First-principles data

Calculations on C at the coincidence interface of Mo(001) with TiN(001) (most stable site, one solute atom per 0.79 nm², matched at 8:9 surface cells, rotated by 45°, TiN strained by -0.7% and -0.7%) with r2SCAN (remark: an idealized interface, with no sites tried inside the TiN) yield a distance from the C solute to the nearest Mo atom of 2.05 Å, a distance from the C solute to the nearest Ti atom of 2.29 Å, an atoms-in-molecules (AIM) charge of the C solute atom of -1.58 e and a C solute Voronoi volume of 10.1 Å³.
Calculations on C at the coincidence interface of Mo(110) with O-terminated α-quartz SiO2(0001) (most stable site, one solute atom per 1.19 nm², matched at 17:6 surface cells, rotated by 4.7°, SiO2 strained by -0.9% and -4.3%) with r2SCAN (remark: an idealized interface, with no sites tried inside the SiO2; the partner has distorted) yield a distance from the C solute to the nearest Mo atom of 2.01 Å, an atoms-in-molecules (AIM) charge of the C solute atom of -1.35 e and a C solute Voronoi volume of 12.3 Å³.
Calculations on C at the bcc Mo Σ3(110) twist grain boundary (optimal segregation site, A = 0.84 nm² per solute atom) with r2SCAN yield a distance from the C solute to the nearest Mo atom of 2.04 Å, an atoms-in-molecules (AIM) charge of the C solute atom of -1.56 e and a C solute Voronoi volume of 9.3 Å³.